Computed values

1. TiCo2Ni [P4/mmm], -0.8% biaxial strain in the (100) plane: DFT (LDA) density of states N(E) averaged over approximately E_F ± 0.2 eV 1.172 states/eV per atom, average v_F 2.172 10⁵ m/s, spin polarization ratio near the Fermi energy -17.77 %, maximum spin magnetic moment on a single atom 0.637 Bohr magnetons
2. Li2MgMnPd4 [R-3m], -1.2% biaxial strain in the (0001) plane: DFT-PBE magnetization M 0.56 μ_B/atom
3. Pt2Si [I4/mmm], +0.5% uniaxial strain along [001]: DFT (LDA) density of states N(E) averaged over approximately E_F ± 0.2 eV 0.239 states/eV per atom, average v_F 10.91 10⁵ m/s, total energy per atom referenced to zero strain 0.203 meV/atom, uniaxial stress (+ tensile, − compressive) 0.896 GPa
4. NbMo2CN2 [P3m1], +4.5% shear strain between [0001] and [11-20]: DFT (r2SCAN) computed band gap 0.00 eV